Calculated properties

Calculations on trigonal LiPd$_{2}$CuH (P3m1) with r2SCAN meta-GGA yield a V/N of 12 Å³ per atom.